Simulation summary

formula	space group	system	functional	remark	result
B2 RhAl	-	(110) in-plane biaxial strain of -3%	GW (G₀W₀@PBEsol)	-	density of states within about 0.2 eV of the Fermi level 0.239 states/eV per atom; mean Fermi velocity 5.541 10⁵ m/s
K₂CoF₂Br₂	C2/m, No. 12	(001) in-plane biaxial strain of -1%	r2SCAN meta-GGA	doubtful: the cells may be in different spin or electronic states, so their differences needn't come from the stated change	energy relative to the unstrained cell 2.440 meV/atom; mean in-plane stress, positive in tension -0.116 GPa
ScGa₂AlN₄	I4̄, No. 82	-	DFT (PBEsol)	-	volume 11.8 Å³ per atom
ordered Rb₀.₅K₀.₅F	Fm3̄m, No. 225	-	DFT (PBEsol)	-	volume 17.5 Å³ per atom